{"compound": "clean Pt(111) surface", "system": "one impact of a neutral 14.3 eV Xe atom, incidence angle 45° from the surface normal, impact parameters 1.72 and 1.99 Å to two top-layer Pt atoms, slab at 0 K, depth measured from the topmost host atom, positive inward", "method": "r²SCAN molecular dynamics", "remark": "one trajectory, not a mean", "ΔE_pot at 299 fs [eV]": 2.34}
{"compound": "clean W(110) surface", "system": "one impact of a neutral 25 eV H atom, normal incidence, aimed 0.1 Å from the topmost W atom, impact parameters 0.10 Å to top-layer W and 1.48 Å to W lying 2.1 Å below the top, slab temperature 0 K, depth measured from the topmost host atom (negative above it)", "method": "r²SCAN molecular dynamics", "remark": "one trajectory, not a mean; leaves out the loss to the electrons, which may be larger", "ΔE_pot at 0.1 fs [eV]": -0.41, "ΔE_pot at 1 fs [eV]": -1.63, "ΔE_pot at 1.9 fs [eV]": -2.12, "ΔE_pot at 2.8 fs [eV]": 10.08, "ΔE_pot at 3.4 fs [eV]": 24.71, "ΔE_pot at 4.4 fs [eV]": 1.45}